ωB97M-V//r²SCAN+rVV10 gives the reaction Zn(CF3COO)* + F* → Zn vacancy + ZnF(CF3COO)(g) at a top Zn atom (originally bonded to 5 F) on ZnF2(110) (1.65 nm² slab cell) (remark: not checked against measurements) a desorption energy (E_des) of the etch product of 4.38 eV.
LAK on r²SCAN geometries gives an O atom (bonded to 2 In and 1 Ga; 3.67 Å from the defect) at an O vacancy holding one H (charge -1; as H on metal; the missing O was bonded to 3 In and 1 Ga; nearest metals In at 1.9 Å, In at 2.0 Å, Ga at 2.1 Å, In at 2.7 Å and Ga at 3.7 Å) in amorphous indium gallium oxide with an atomic In:Ga ratio of 3:1 (remark: such values missed their lab check; a learned potential made the glass; it may ionize in a larger cell; metals trap two of the electrons, and in HSE06 such forms are almost never as stable as charge +1) a ¹⁷O quadrupolar coupling constant C_Q of 3.03 MHz.
HISS gives a Si vacancy with added 3 H near the interface of nitrided SiO2 on 4H-SiC(11-20) (site 2.2 Å into 4H-SiC from slab interface 1) (remark: one site in one model; a nearby site is lower; a lower state of another sort isn't counted; not checked against measurements) a binding energy (positive if bound) relative to 3 free H atoms (Fermi level at the CBM of 4H-SiC) of 11.61 eV.
DD-PBE0 + transition-state theory with r²SCAN prefactors predicts that fluorine incorporated in place of oxygen in an amorphous InGaZnO4 network quenched at 3 kelvin per picosecond (mean of the values at the individual sites) (remark: a learned potential made the glass; not checked against measurements; a lower hop is often missed; one hop doesn't show how mobile it is) has a log10 k_hop for F relocating by its lowest-barrier hop, k in s⁻¹, q = +1, 100 °C of -8.7, a log10 k_hop for F relocating by its lowest-barrier hop, k in s⁻¹, q = +1, 250 °C of -2.4 and a log10 k_hop for F relocating by its lowest-barrier hop, k in s⁻¹, q = +1, 400 °C of 1.1.
PBEsol ΔSCF on r²SCAN geometries predicts that the O_{P}–P_{In} pair in indium(III) phosphide (InP) (charge +1, atom: O with 3 In at 2.17 Å, part of the defect) (remark: such values missed their lab check; one k-point can split like atoms by about 0.3 eV) has an O 1s core-level shift with respect to O_P in the +1 charge state of -0.68 eV.
LAK on r²SCAN geometries predicts that a Zn atom (bonded to 4 O; 3.97 Å from the defect) at interstitial H (charge +1; as a hydroxyl; nearest metals Zn at 2.3 Å, Ga at 2.5 Å, Ga at 2.6 Å, Zn at 2.7 Å and Ga at 3.1 Å) in amorphous multicomponent oxide with In, Ga and Zn cations in a mole ratio of 1:3:6 (remark: such values missed their lab check; a learned potential made the glass) has a ⁶⁷Zn quadrupole coupling constant (C_Q) of 23.1 MHz.
r²SCAN ΔSCF on r²SCAN+rVV10 geometries gives a surface Ir atom (bonded to 9 Ir, and to C of the adsorbate; 1.2 Å below the adsorbate-free surface's top heavy atom; one of 2 alike) beside intact adsorbed C2H2 on Ir(111) with a quarter monolayer of O adsorbed at fcc hollows in a (2×2) pattern (at a coverage of 0.98/nm²) (remark: a bond of the surface opens) an EB(Ir 4f7/2) (EF = 0, calibrated to one experimental line) of 60.42 eV, an Ir 4f7/2 relative binding energy (substrate line set to zero) of -0.39 eV, an Ir 4f7/2 XPS shift due to initial-state effects, measured from the substrate's own peak of -0.47 eV and a final-state component of the Ir 4f7/2 CLS (referenced to the substrate line) of 0.08 eV.
rev-vdW-DF2 gives H2 adsorbed on Si-terminated CoSi2(111) precovered with 9.9 Cl per nm² (1.12 nm² cell) (remark: the surface itself rearranges; the layer rearranges into a lower form than its reference; may include a further rebuilding of the surface) an intra-adsorbate H–H bond length of 0.75 Å.
r²SCAN+rVV10 on rev-vdW-DF2 geometries gives an ordered monolayer of the amine C12H27N (R-NH2 → RNH2*, R = dodecyl) on bare Rh(111) surface (remark: not checked against measurements; a small difference, which magnifies errors) a differential reaction energy per molecule from 4.02 to 4.60 molecules/nm² (negative = favorable) of -0.9 eV and a differential reaction energy per molecule from 4.60 to 5.36 molecules/nm² (negative = favorable) of -1.3 eV.
r²SCAN with HSE06 band edges predicts that Au_{Ti} in cubic strontium titanium oxide (Pm-3m, cubic) (at the chemical-potential limit giving the lowest formation energy, Δμ(Au) = 0 eV, Δμ(Ti) = -8.87 eV (elemental references)) (remark: not checked against measurements) has a formation energy in the +1 charge state with the Fermi level at the valence band maximum of 0.67 eV, a formation energy in the 0 charge state with the Fermi level at the valence band maximum of 2.66 eV, a formation energy in the -1 charge state with the Fermi level at the valence band maximum of 4.71 eV, a formation energy in the -2 charge state with the Fermi level at the valence band maximum of 7.28 eV, a formation energy in the -3 charge state with the Fermi level at the valence band maximum of 9.76 eV and a formation energy (EF = Eg/2) of 2.34 eV.
r²SCAN+rVV10 predicts that perovskite-type BaZrO3 in which cerium replaces 1 of the zirconium atoms in 8 formula units (space group R-3, zero stress) (remark: not checked against measurements) has a maximum displacement of oxygen atoms from their ideal sites of 0.31 Å.
r2SCAN meta-GGA gives Cd solute in moly disilicide (MoSi2) (I4/mmm, tetragonal) (element-rich limits at μi = μi(pure element) or where a vacancy formation energy reaches zero, other compounds neglected) (remark: not checked against measurements; may not be converged with the cell's size; a lower, disordered structure isn't counted; this route is in doubt) an equilibrium interstitial diffusion activation energy Q in the Mo-rich limit, measured from its lowest-energy site of 6.49 eV and an equilibrium interstitial diffusion activation energy Q in the Si-rich limit, measured from its lowest-energy site of 5.79 eV.
DD-PBE0 on HSE06 geometries gives Os_{In} in bixbyite indium sesquioxide (Ia-3, cubic) (charge +1, spin 1, on the In site with 6 O at a mean 2.18 Å, about Ci symmetry, nucleus: Os with 6 O at 1.99 to 2.05 Å, part of the defect and with the most spin) a N↑ − N↓ in the atom's Voronoi cell of 1.541 electrons.
r2SCAN meta-GGA gives a Zn atom (bonded to 4 O; 3.90 Å from the defect) at interstitial H (charge -1; as a hydroxyl; nearest metals Zn at 2.4 Å, Ga at 2.6 Å, In at 2.7 Å, In at 2.8 Å and Ga at 3.0 Å) in amorphous multicomponent oxide with In, Ga and Zn cations in a mole ratio of 2:3:1 (remark: such values missed their lab check; a learned potential made the glass; it may ionize in a larger cell; metals trap two of the electrons, and in HSE06 such forms are almost never as stable as charge +1; the sign means little, as η is near 1) a ⁶⁷Zn quadrupole coupling constant (C_Q) of 15.3 MHz and an asymmetry parameter of the nuclear quadrupole interaction of 0.98.
r²SCAN molecular dynamics predicts that the recoil ejection of W from the surface of (110)-oriented tungsten with 10.6 × 10¹⁴ hydrogen atoms/cm² added to its bare surface (outward normal recoil of W (10 W-W, 3 W-H surface bonds, depth 1.06 Å below the top atom), cell area 0.85 nm², 0 K) (remark: this method missed its lab check on differences between elements' cohesive energies; the free atom's calculated spin isn't the real one's; it probably has to squeeze past another atom) has a threshold recoil energy of 11.1 eV and a ratio of threshold recoil energy to frozen-atom removal energy of 1.08.
r2SCAN meta-GGA gives an O atom (bonded to 2 In and 2 Zn; 2.70 Å from the defect) at an O vacancy holding two H (charge 0; as two H on metals; the missing O was bonded to 4 In; nearest metals In at 2.2 Å, In at 2.3 Å, In at 2.4 Å, In at 2.8 Å and Zn at 3.0 Å) in amorphous multicomponent oxide with In, Ga and Zn cations in a mole ratio of 2:1:3 (remark: not checked against measurements; a learned potential made the glass; with the core hole its sign may differ) an initial-state ΔBE(O 1s) vs. the O mean in the defect-free film of 0.11 eV and an initial-state contribution to the O 1s binding energy shift, referenced to the same atom with no defect present of 0.24 eV.
r²SCAN on r²SCAN+rVV10 geometries gives a freestanding (011)-oriented HfO2 thin film 8 cation layers thick, cut from the ferroelectric orthorhombic Pca2_1 phase (polar axis [001], HCl-covered surfaces (1 HCl/37 Å² each)) (remark: not checked against measurements; includes the effect of the field from its faces' net charge; the bare film is only metastable; it may have no barrier to the lower form; only metastable) a mean HCl uptake energy per molecule, relative to the adsorbate-free film (negative if downhill) of -2.382 eV.
r²SCAN+rVV10//rev-vdW-DF2 gives the reaction Al(C2H5)3* + ZrCl4* → Al(C2H5)3Cl* + ZrCl3* on Al-terminated D023-ZrAl3(110) (remark: this method puts whole depositions too far uphill) a reaction energy with each species adsorbed separately of 1.13 eV.
HSE06 on r²SCAN geometries gives a Zn atom (neighbours O at 1.88, 1.90 and 2.03 Å; H at 1.65 Å; nearest metal Zn at 2.90 Å; 1.65 Å from the defect) at an O vacancy holding one H (charge +1; as H on metal; the missing O was bonded to 1 In and 2 Zn; nearest metals Zn at 1.8 Å, In at 2.1 Å, Zn at 2.4 Å, Zn at 3.4 Å and Zn at 3.5 Å) in amorphous indium zinc oxide with an atomic In:Zn ratio of 1:1 (remark: such values missed their lab check; a learned potential made the glass; the structure isn't a minimum in HSE06) a ⁶⁷Zn quadrupole coupling constant (C_Q) of -21.8 MHz and an asymmetry parameter of the nuclear quadrupole interaction of 0.78.
r²SCAN+rVV10 gives an O-vacancy–H complex near the interface of non-crystalline Al2O3 on SnO(001) (depth in SnO = 2.7 Å, relative to interface 1) (remark: one site in one model; one charge is only metastable; includes a wider rearrangement of the stack; its depth differs with its charge; the same calculation in HSE06 missed its lab check) a 0/-1 CTL relative to the SnO VBM of 0.65 eV.
r²SCAN+rVV10 with HSE06 band edges predicts that P on Ge's site in Ge4Se3S (P-1) (an ordered alloy, on the 2i site with 1 S + 2 Se neighbours at a mean 2.53 Å) (remark: this method missed its lab check) has a max. stable charge state q of 1 e and a lowest stable charge state of -1 e.
r2SCAN meta-GGA predicts that an In atom (neighbours O at 2.07, 2.08, 2.09 and 2.33 Å; nearest metal Ga at 2.94 Å; 2.96 Å from the defect) at an O vacancy holding one H (charge 0; as H on metal; the missing O was bonded to 1 In and 3 Zn; nearest metals Zn at 2.0 Å, Zn at 2.0 Å, In at 2.2 Å, Zn at 2.8 Å and In at 3.0 Å) in amorphous In-Ga-Zn oxide (In:Ga:Zn = 3:1:1) (remark: a learned potential made the glass; it may ionize in a larger cell; this form is never the stable one in HSE06) has a s-like net spin within the atom's PAW radius of 0.070 electrons, a p spin population ρp inside the atom's PAW sphere of 0.036 electrons and a nd↑ − nd↓ in the atom's PAW sphere of 0.006 electrons.
ωB97M-V//ωB97X-D3(BJ) gives the gas-phase reaction of the rhodium amidinate complex Rh(Me-amd)(CO)2 with CH3 to form Rh(CH3NC(CH2)NCH3)(CO)2 and CH4 (Me-amd: N,N'-dimethylacetamidinate) an Eckart tunneling correction factor for the highest transition state at 100 °C of 9.1, an Eckart tunneling correction factor for the highest transition state at 200 °C of 3.6, an Eckart tunneling correction factor for the highest transition state at 300 °C of 2.4 and an Eckart tunneling correction factor for the highest transition state at 400 °C of 1.9.
r2SCAN meta-GGA gives Ni_{i} in α-aluminium oxide (spin magnetic moments of 1 and 0 μB in charge states -1 and -2, respectively) (remark: one charge is never the lowest (negative U); one vibration describes it poorly; such barriers missed their lab check, and real ones can be far lower) an Eb,n (classical, CC diagram, q = -1 before capture) of 0.18 eV.